a free pair of neutral argon and lutetium atoms (spin-polarized (unrestricted), lowest state found) was studied in scalar-relativistic r2SCAN, where its spin-squared expectation value ⟨S²⟩ at 1.3 Å equals 0.76, its spin-squared expectation value ⟨S²⟩ at 1.4 Å equals 0.76, its spin-squared expectation value ⟨S²⟩ at 1.5 Å equals 0.76, its spin-squared expectation value ⟨S²⟩ at 1.6 Å equals 0.77, its spin-squared expectation value ⟨S²⟩ at 1.8 Å equals 0.79 and its spin-squared expectation value ⟨S²⟩ at 2 Å equals 0.81.

a free pair of neutral phosphorus and technetium atoms (spin-polarized (unrestricted), lowest state found) was studied in scalar-relativistic r2SCAN, where its spin-squared expectation value ⟨S²⟩ at 0.2 Å equals 2.07, its spin-squared expectation value ⟨S²⟩ at 0.25 Å equals 2.05, its spin-squared expectation value ⟨S²⟩ at 0.3 Å equals 2.04, its spin-squared expectation value ⟨S²⟩ at 0.35 Å equals 6.00, its spin-squared expectation value ⟨S²⟩ at 0.4 Å equals 0.00 and its spin-squared expectation value ⟨S²⟩ at 0.45 Å equals 0.00.

a free pair of neutral chromium and platinum atoms (spin-polarized (unrestricted), lowest state found) was studied in scalar-relativistic r2SCAN, where its spin-squared expectation value ⟨S²⟩ at 0.3 Å equals 2.01, its spin-squared expectation value ⟨S²⟩ at 0.35 Å equals 2.01, its spin-squared expectation value ⟨S²⟩ at 0.4 Å equals 2.01, its spin-squared expectation value ⟨S²⟩ at 0.45 Å equals 2.02, its spin-squared expectation value ⟨S²⟩ at 0.5 Å equals 2.02 and its spin-squared expectation value ⟨S²⟩ at 0.6 Å equals 6.01.

Within scalar-relativistic r2SCAN, a free pair of neutral helium and osmium atoms (spin-polarized (unrestricted), lowest state found) is found to have a spin-squared expectation value ⟨S²⟩ at 0.1 Å of 2.00, a spin-squared expectation value ⟨S²⟩ at 0.125 Å of 2.00, a spin-squared expectation value ⟨S²⟩ at 0.15 Å of 2.00, a spin-squared expectation value ⟨S²⟩ at 0.2 Å of 2.00, a spin-squared expectation value ⟨S²⟩ at 0.25 Å of 2.00 and a spin-squared expectation value ⟨S²⟩ at 0.3 Å of 2.00.

a free pair of neutral oxygen and copper atoms (spin-polarized (unrestricted), lowest state found) was studied in scalar-relativistic r2SCAN, where its spin-squared expectation value ⟨S²⟩ at 0.4 Å equals 0.76, its spin-squared expectation value ⟨S²⟩ at 0.45 Å equals 0.76, its spin-squared expectation value ⟨S²⟩ at 0.5 Å equals 0.76, its spin-squared expectation value ⟨S²⟩ at 0.6 Å equals 0.76, its spin-squared expectation value ⟨S²⟩ at 0.7 Å equals 0.77 and its spin-squared expectation value ⟨S²⟩ at 0.8 Å equals 0.77.

a free pair of neutral hydrogen and copper atoms (spin-polarized (unrestricted), lowest state found) was studied in scalar-relativistic r2SCAN, where its spin-squared expectation value ⟨S²⟩ at 0.6 Å equals 0.00, its spin-squared expectation value ⟨S²⟩ at 0.7 Å equals 0.00, its spin-squared expectation value ⟨S²⟩ at 0.8 Å equals 0.00, its spin-squared expectation value ⟨S²⟩ at 0.9 Å equals 0.00, its spin-squared expectation value ⟨S²⟩ at 1 Å equals 0.00 and its spin-squared expectation value ⟨S²⟩ at 1.1 Å equals 0.00.

Within scalar-relativistic r2SCAN, a free pair of neutral chromium and krypton atoms (spin-polarized (unrestricted), lowest state found) is found to have a spin-squared expectation value ⟨S²⟩ at 2 Å of 12, a spin-squared expectation value ⟨S²⟩ at 2.2 Å of 12, a spin-squared expectation value ⟨S²⟩ at 2.4 Å of 12, a spin-squared expectation value ⟨S²⟩ at 2.6 Å of 12, a spin-squared expectation value ⟨S²⟩ at 2.8 Å of 12 and a spin-squared expectation value ⟨S²⟩ at 3 Å of 12.

an isolated pair of neutral I and Hg atoms (lowest electronic state found, spin-unrestricted) was studied in scalar-relativistic r2SCAN, where its spin-squared expectation value ⟨S²⟩ at 1.5 Å equals 0.75, its spin-squared expectation value ⟨S²⟩ at 1.6 Å equals 0.76, its spin-squared expectation value ⟨S²⟩ at 1.8 Å equals 0.76, its spin-squared expectation value ⟨S²⟩ at 2 Å equals 0.76, its spin-squared expectation value ⟨S²⟩ at 2.2 Å equals 0.76 and its spin-squared expectation value ⟨S²⟩ at 2.4 Å equals 0.76.